Computed values

formula  case  method  remark  energy relative to the polar form [meV per 8-atom cell]
monolayer of ZrOF2 isostructural with NbOI2  in a form with no polar shift, on its own relaxed lattice  DFT-r2SCAN  not checked against measurements; it has no polar well  0.0
an NbOI2-type monolayer of NbOF2  in a form with no polar shift, on its own relaxed lattice  DFT (LDA)  not checked against measurements; rough, as the gap is nearly or fully closed; it has no polar well  0.0